Calculated properties

When Al1 Nb5 (Cmmm) is calculated with SevenNet-l3i5 (machine-learned potential), the lowest zone-center optical phonon frequency (negative if imaginary) is 70.39 1/cm.